Simulation summary

| compound | case | theory | remark | result |
|---|---|---|---|---|
| reaction Rh(C2H4)2(acac)* → Rh(C2H4)(acac)* + C2H4* on Rh(211) precovered with 7.3 CO per nm² | 1.78 nm² cell, acac: acetylacetonate | optB88-vdW//rev-vdW-DF2 | the same calculation in rev-vdW-DF2 missed its lab check on clean surfaces' barriers; the barrier may be far too high, as the path may not begin at the reactant's lowest pose; a lower path may have been missed; DFT didn't follow the whole path | reaction barrier measured from the adsorbed reactant 1.50 eV; saddle-point energy with respect to the gaseous reactant -0.33 eV |
| reaction Co(iPr-amd)2* → Co(iPr-amd)* + iPr-amd* on Si-terminated CoSi2(111) precovered with 6.1 H per nm² | 1.49 nm² cell, iPr-amd: N,N'-diisopropylacetamidinate | optB88-vdW//rev-vdW-DF2 | the same calculation in rev-vdW-DF2 missed its lab check on clean surfaces' barriers; the barrier may be far too high, as the path may not begin at the reactant's lowest pose; a lower path may have been missed | reaction barrier measured from the adsorbed reactant 0.72 eV |
| the reaction CH3CH(CH3)OH* → CH3CH(CH2)OH* + H* on Ru(0001) precovered with 1.3 dmbd per nm² | 1.59 nm² cell, dmbd: 2,3-dimethylbutadiene | RPBE//rev-vdW-DF2 | the reactant is unbound in this method, so this means little | reaction barrier measured from the adsorbed reactant 1.14 eV |
| Al(CH3)2Cl* dissociation to Al(CH3)Cl* + CH3* on NiAl(100)-Al | - | rev-vdW-DF2 | this method missed its lab check; it probably has a faster way to split | reaction barrier measured from the adsorbed reactant 0.00 eV; saddle-point energy with respect to the gaseous reactant -1.97 eV |
| the reaction Ti(CH2)* → Ti* + CH2* on Si/Ti-terminated C54-TiSi2(131) (axes a < b < c) | - | RPBE//rev-vdW-DF2 | - | reaction barrier measured from the adsorbed reactant 0.43 eV |
| reaction Ti(CH3)Cl3* → Ti(CH2)Cl3* + H* on Al-terminated Al3Ti(110) precovered with 17.1 H per nm² | slab area 1.4 × 10⁻¹⁴ cm² per cell | RPBE//rev-vdW-DF2 | the search may have missed a lower arrangement of the layer; a lower path may have been missed | reaction barrier measured from the adsorbed reactant 1.54 eV |
| reaction Rh(CO)* → Rh* + CO* on Si-terminated MnP-type RhSi(011) (axes b < a < c) precovered with 2.5 Cl per nm² | slab area 1.58 × 10⁻¹⁴ cm² per cell | RPBE//rev-vdW-DF2 | - | reaction barrier measured from the adsorbed reactant 1.31 eV; ETS − E(separately adsorbed products) 0.48 eV; ETS(covered) − ETS(clean), both relative to the gas phase 0.25 eV |
| the reaction SiHCl3* → SiHCl2* + Cl* on Si-terminated tetragonal MoSi2(112) precovered with 12.1 O per nm² | 1.24 nm² cell | r2SCAN+rVV10//rev-vdW-DF2 | the same calculation in rev-vdW-DF2 missed its lab check on clean surfaces' barriers; the surface itself rearranges; the layer has a lower arrangement that the search missed; may include a further rebuilding of the surface; the barrier may be too low, as DFT didn't follow the whole path | reaction barrier measured from the adsorbed reactant 1.39 eV; ETS − E(separately adsorbed products) 1.45 eV |